First-principles data

V5Al17 in I4/mmm / r²SCAN / ΔE_f: -0.27 eV/atom
YAgPoO in P4/nmm / r²SCAN / shear modulus: 36 GPa / Young's modulus of elasticity: 92 GPa
Sc3Hf6Ti3AsTe23 in P31m / revTPSS / magnetic moment per atom: 0.00 μB per atom
Cu3PSe3S in Cm, No. 8 / the study of doping limits (r²SCAN, against HSE06's band edges) / p-type doping limit above the VBM: -1.04 eV / n-type pinning energy below the CBM: 0.56 eV
Ag8PbMg16CdGa6S32 in P222, No. 16 / r²SCANh / theoretical band-gap energy (incl. SOC): 1.57 eV / density: 3.47 g/cc / E_compound − E_competing phases: 34 meV/atom
Ca4Sc7HfZr4AsS23 in P1, No. 1 / r²SCAN+rVV10 / bulk elastic modulus: 50 GPa
Ti3Si2N6 in R-3m, No. 166, (0001) facet / r²SCAN / vacuum work function: 5.07 eV
germanium(IV) sulfide in I41/a, No. 88, (110) facet / r²SCAN / ionisation energy: 6.69 eV
Y2CI2 in P-3m1, No. 164 / rev-vdW-DF2 / magnetic moment per atom: 0.00 μB per atom
Pd5PtTe4 in C2, No. 5 / GGA-PBEsol / cell volume per atom: 20.8 Å^3/atom
Cu6Hg3As4S12 in R3 / NEVPT2 / Co²⁺ ⁴T_1(F) absorption band energy: 0.8 eV
Rb3Al2H3F6 in P63/m, No. 176 / G0W0@r²SCAN / bandgap calculated with G0W0: 7.69 eV
manganese mononitride in F-43m, No. 216 / r²SCAN / theoretical E_gap: 0.00 eV
pseudowollastonite-type strontium metasilicate, (10-1) facet / r²SCAN / adsorption energy of H2O at a cation site: -1.16 eV / adsorption energy of NH3 at a cation site: -0.94 eV / E_ads(H2O) − E_ads(NH3) on a metal or metalloid ion: -0.22 eV
pyrite-type nickel diphosphide, (111) facet, without spin polarization / LDA / vacuum work function: 5.16 eV
tristrontium tungstate in P21/c, No. 14 / r²SCAN / theoretical E_gap: 3.51 eV
TaNiGa in Cmcm, No. 63, neutral v_Ni, in the nickel-rich limit / r²SCAN / defect formation enthalpy ΔH_f: 2.05 eV
CuPt-ordered InGaAs2 in R3m, No. 160 / r²SCAN+rVV10 / cell volume per atom: 25.3 Å^3/atom
SrSi6N8 in Pmn21 / r²SCAN / bulk elastic modulus: 172 GPa
SrMgSi in Pnma, No. 62 / r²SCAN / density: 3.05 g/cc / E_compound − E_competing phases: 12 meV/atom / cohesive energy: 3.19 eV/atom
BaThSbS in P4/nmm, No. 129 / LDA / shear modulus: 33 GPa / Young's modulus of elasticity: 86 GPa
GeTa4Te4 in Pbam, No. 55 / r²SCAN+rVV10 / theoretical E_gap: 0.00 eV
Ba4IrO7 in P-1 / r²SCAN / cell volume per atom: 18.2 Å^3/atom
MnPd3 in P63/mmc, No. 194, (30-31) facet / r²SCAN / vacuum work function: 4.70 eV
thorium orthogermanate in I41/a, No. 88 / HSE / theoretical E_gap: 6.08 eV
CsTa10Nb4W12S4 in P4/mmm / r²SCAN / bulk elastic modulus: 121 GPa
PbFe7(SO4)8(OH)7·H2O in P1, elements: metals / r²SCAN+U+rVV10 / ΔE for the lowest-energy site swap of two unlike atoms: 0.55 eV
Cu2ZnSiTe2Se2 in C2, No. 5 / DD-r²SCANH with spin-orbit coupling / theoretical E_gap: 1.20 eV
GaMoO3 in C2/c, No. 15, (22-1) facet / band alignment (HSE06, as a correction to r²SCAN+U) (remark: about 1.3 eV more on a face of like energy) / ΔE_c relative to GaAs (HSE06): 0.73 eV
Sc5Pt26Te10 in I4, No. 79 / r²SCAN / shear modulus: 38 GPa / Young's modulus of elasticity: 95 GPa
cesium thioantimonate(V) in Pnma, No. 62, (001) facet / r²SCAN+rVV10 / surface energy γ: 0.28 J/m^2
Mg2Al2Ge2O9 in P-3c1, No. 165 / r²SCAN / theoretical E_g^dir: 4.59 eV